{"formula": "BN", "sg": "F-43m", "case": "V_N–Si_B center, charge +1, spin 1/2, about Cs symmetry, nucleus: B with 4 N at 1.56 to 1.57 Å, 2.49 Å from the atom with the most spin, mean of 2 alike", "xc": "PBEsol on HSE06 geometries", "isotropic ¹¹B hyperfine coupling a [MHz]": 7.84, "axial ¹¹B hyperfine coupling b (A∥ = a + 2b) [MHz]": 1.33, "quadrupole coupling eQVzz/h of ¹¹B [MHz]": 0.23, "net spin on the atom (in its Voronoi cell) [electrons]": 0.011}
{"formula": "Si", "case": "Ni_i–B_Si center, charge 0, spin 1/2, about Cs symmetry, nucleus: B with 4 Si at 2.07 to 2.17 Å and 1 Ni at 2.10 Å, part of the defect, 2.1 Å from the atom with the most spin", "xc": "DD-PBE0 on HSE06 geometries", "remark": "another electronic state than HSE06's", "isotropic ¹¹B hyperfine coupling a [MHz]": -5.10, "axial ¹¹B hyperfine coupling b (A∥ = a + 2b) [MHz]": -0.80, "net spin on the atom (in its Voronoi cell) [electrons]": 0.012}
{"formula": "4H-SiC", "case": "S_C–B_C center, 4H polytype, charge 0, spin 1/2, on the hexagonal site of C and the quasi-cubic site of C, about C1 symmetry, nucleus: B with 4 Si at 1.87 to 1.92 Å, part of the defect, 4.82 Å from the atom with the most spin", "xc": "DD-PBE0 on HSE06 geometries", "remark": "probably depends on the cell's size", "isotropic ¹¹B hyperfine coupling a [MHz]": 0.04, "axial ¹¹B hyperfine coupling b (A∥ = a + 2b) [MHz]": 0.09, "quadrupole coupling eQVzz/h of ¹¹B [MHz]": -0.19, "net spin on the atom (in its Voronoi cell) [electrons]": 0.000}